Simulation summary

a-SiO₂ slab with 4.1 surface OH per nm², tricarbonyl(trimethylenemethane)ruthenium adsorbed on a full inhibitor layer of 1,2,4-triazole (bound by triazole + OH* → C2H2N3* + H2O; 3.4 per nm²), less one molecule per cell,, A = 1.45 nm² per cell
functional: optB88-vdW//r2SCAN+rVV10
remark: not checked against measurements; one patch of a glass that a learned potential made; the slab has a lower form
non-dissociative adsorption energy (negative if bound): -0.85 eV

La₂O₃(0001) (hexagonal, bare surface), reaction La* + Hacac(g) → La(acac)* + H* (on O) at a top La atom (originally bonded to 6 O), surface area of 1.20 nm² per cell
functional: r2SCAN+rVV10
remark: not checked against measurements
energy change on ligand uptake: -1.94 eV

gaseous Si(iBu)F3, name: trifluoro(isobutyl)silane
functional: ωB97M-V without VV10//ωB97X-D3(BJ)
remark: not checked against measurements
mean static electronic polarisability: 10.7 Å^3

β-Si3N4 (P63/m), Si on N's site, charge +2, spin 1/2, on the N site with 3 Si at a mean 1.73 Å, about C1 symmetry, nucleus: Si with 1 N at 1.88 Å and 3 Si at 2.21 to 2.33 Å, part of the defect and with the most spin
functional: PBEsol on HSE06 geometries
local spin population from Voronoi analysis: 0.302 electrons

wurtzite AlN with Y on 33.3% of the cation sites, (0001) film at -3% biaxial strain, one quasi-random Al32Y16N48 cell
functional: DFT (r2SCAN)
remark: not checked against measurements
ε11^S (static, ⊥ c): 10.47
c-axis static dielectric constant, strain-clamped: 12.27

gaseous As(SiH3)2, name: bis(silyl)arsenic
functional: ωB97M-V//ωB97X-D3(BJ)
ΔE for cation relaxation from the neutral equilibrium structure to a rearranged structure: -0.83 eV
energy of the relaxed anion relative to the anion at the neutral geometry: -0.21 eV

wurtzite GaN co-doped with Mg (8.33% of cation sites) and Ge (8.33% of cation sites), zero stress, one Ga₄₀Mg₄Ge₄N₄₈ special quasirandom structure (SQS), single-domain
functional: DFT-PBEsol
remark: not checked against measurements
elastic stiffness coefficient c11 (Voigt notation): 326 GPa
elastic stiffness coefficient c12 (Voigt notation): 123 GPa
elastic stiffness coefficient c13 (Voigt notation): 91 GPa
elastic stiffness coefficient c33 (Voigt notation): 352 GPa
elastic stiffness coefficient c44 (Voigt notation): 87 GPa

gas-phase ligand exchange Ti(N(CH3)2)3Cp + AlH3 → TiH(N(CH3)2)2Cp + AlH2(N(CH3)2)
functional: ωB97M-V//ωB97X-D3(BJ)
Eckart transmission coefficient for the highest-energy transition state at 100 °C: 1
Eckart transmission coefficient for the highest-energy transition state at 200 °C: 1
Eckart transmission coefficient for the highest-energy transition state at 300 °C: 1
Eckart transmission coefficient for the highest-energy transition state at 400 °C: 1

In-Ga-Zn oxide (amorphous, 3:1:2 metal atomic ratio), O atom (bonded to 4 In at 2.10 to 2.27 Å), pristine, quenched model 7
functional: LAK on r2SCAN geometries
remark: such values missed their lab check; a learned potential made the glass
¹⁷O QCC (C_Q): 2.10 MHz

TiN(001)/a-HfO₂/TiN(001) stack with 5.2 extra O atoms per nm², N atom (bonded to 5 Ti at 2.04 to 2.15 Å; 3.5 Å from the defect's centre; in the electrode's outer plane) at Si on Hf's site (3.1 Å into the amorphous HfO2 from the electrode's outer plane) in a stack
functional: r2SCAN ΔSCF
remark: atoms' shifts narrowly missed their lab check; one small model of the interface; the stack has a lower, rebuilt form
N 1s core-level shift relative to the same atom in the defect-free structure: -0.18 eV

In-Ga-Zn oxide (amorphous, 2:1:1 metal atomic ratio), In atom (bonded to 5 O at 2.06 to 2.25 Å), pristine, quenched model 2
functional: HSE06 on r2SCAN geometries
remark: such values missed their lab check, which had only other elements; a learned potential made the glass; the sign means little, as η is near 1
indium-115 quadrupolar coupling C_Q: -307 MHz

TiN(100) clean surface, reaction SiMe2(NMe2)2 → SiMe2(NMe2)* + NMe2* (dissociative adsorption), A = 1.16 nm² per surface cell
functional: rev-vdW-DF2//r2SCAN+rVV10
remark: r2SCAN+rVV10 missed its lab check on barriers; crowded by its periodic images
ETS − E(separated reactants): -0.72 eV
barrier for the reverse reaction: 0.18 eV

the aqueous reaction SiF3(OSiH3) + H2SO4 → SiF3(OS(O)2(OH)) + SiH3(OH), undissociated molecules at 1 mol/L in pure water, no explicit solvent
functional: ωB97M-V/SMD//B3LYP-D4
remark: checked against only a few measurements
free-energy change ΔG from reactants to products at 25 °C: 51.1 kJ mol⁻¹
electronic energy of reaction: 49.7 kJ mol⁻¹

bare cobalt(0001), reaction C4H9S* → C4H9* + S* at a full inhibitor layer of butanethiol (bound by BuSH → C4H9S* + ½ H2; 6.1 per nm²), A = 1.47 nm² per cell
functional: transition-state theory on r2SCAN+rVV10
remark: this method missed its lab check on layers' densities and losses; other bonds change too; the products may lie far above their lowest places
decadic logarithm of the reverse reaction rate constant, k in s⁻¹, at 250 °C: 12.6

the gas-phase dissociative electron attachment e⁻ + ZrCl4(py) → ZrCl3(py)⁻ (rearranged) + Cl, py: pyridine
functional: ωB97M-V//ωB97X-D3(BJ)
remark: not checked against measurements
thermodynamic threshold energy at 0 K: 2.46 eV

gas-phase dissociative electron attachment e⁻ + GaH2Ph → GaH2⁻ + Ph
functional: PBE0-D3(BJ)//ωB97X-D3(BJ)
remark: not checked against measurements
thermodynamic threshold energy at 0 K: 2.47 eV

fluorinated α-Al2O3(0001), with 15.3 bridging F per nm², after adsorbing 5.8 HF per nm², 1.37 nm² cell
functional: r2SCAN+rVV10
remark: a rebuilt layer, which a real surface needn't reach; from a provisional projection
bond-averaged H-O ICOHP for added H atoms with O coordination number 1: -9.20 eV
average H–O ICOBI of added H atoms coordinated to 1 O: 0.72

V_O near the a-HfO₂/a-InGaZn₄O₇ interface, 1.8 Å into the amorphous InGaZn4O7 from interface 1, total charge +1, reaction: H in the O vacancy → the vacancy + H on a nearby anion
functional: DFT (r2SCAN)
remark: one path at one site in one model; not checked against measurements
activation energy of the forward reaction: 1.23 eV

bare (001) surface of the monoclinic polymorph of WO₃, ordered monolayer of the carboxylic acid C12H24O2 (R-COOH → RCOO* + H*, R = undecyl, H* on a surface anion), 1-molecule cell, 1.84 molecules/nm²
functional: rev-vdW-DF2
remark: this kind of calculation missed its lab check; such tilts were far too large; protons moved, so the layer isn't quite the equation's product
tail-group tilt (from surface normal): 71 deg

bare Mo(110), inhibitor layer of pyridine (bound by pyridine → C5H4N* + ½ H2), 1.54 nm² cell
functional: rev-vdW-DF2//r2SCAN+rVV10
remark: r2SCAN+rVV10 missed its lab check on layers' densities and losses
reaction energy per additional molecule on increasing the coverage from 3.9 to 4.6 nm⁻²: -0.82 eV
reaction energy per additional molecule on increasing the coverage from 4.6 to 5.2 nm⁻²: 0.22 eV

planar-constrained hexagonal h-GaN with 8.33% of the cations replaced by Ca and 8.33% by Si, 0 GPa, Ga₄₀Ca₄Si₄N₄₈ quasirandom supercell, single configuration
functional: r2SCAN+rVV10
mean Bader charge on Ga atoms: 1.69 e
mean Bader charge on Ca atoms: 1.42 e
mean Bader charge on Si atoms: 3.11 e
mean Bader charge on N atoms: -1.78 e

BN(ads) on Ir(111)
functional: rev-vdW-DF2
net atoms-in-molecules (AIM) charge of the adsorbate: -0.40 e
adsorbate-induced work function change, one adsorbate per 1.03 nm²: -0.06 eV
ω_max of the adsorbate (harmonic): 1087 cm⁻¹

gaseous CH3CH(CH3)NCHCHNH, 10 Pa in 100 Pa N₂
functional: unimolecular rate theory on ωB97M-V//PBE0-D3(BJ)
remark: this method missed its lab check on main-group rates; faster routes may be missing
log10 of the upper limit to the total single-step unimolecular decomposition rate in s⁻¹ at 100 °C: -22.7
log10 of the upper limit to the total single-step unimolecular decomposition rate in s⁻¹ at 200 °C: -13.8
log10 of the upper limit to the total single-step unimolecular decomposition rate in s⁻¹ at 300 °C: -8.0
log10 of the upper limit to the total single-step unimolecular decomposition rate in s⁻¹ at 400 °C: -3.9
temperature giving an upper bound of 0.01 s⁻¹ on the total first-order rate constant for one-step unimolecular decomposition: 455 °C

decomposition of adsorbed Ir(CH₂CHCH)(CO)₃ to adsorbed Ir(CO)₃ and adsorbed CH₂CHCH on Al/Ir-terminated IrAl(110)
functional: harmonic transition-state theory on optB88-vdW//rev-vdW-DF2
remark: the same calculation in rev-vdW-DF2 missed its lab check on barriers
log10 k_fwd (s⁻¹) at 200 °C: 8.4
log10 k_fwd (s⁻¹) at 300 °C: 8.9
log10 k_fwd (s⁻¹) at 400 °C: 9.4
log10 of the reverse rate constant in s⁻¹ at 300 °C, per site at unit coverages: 5.4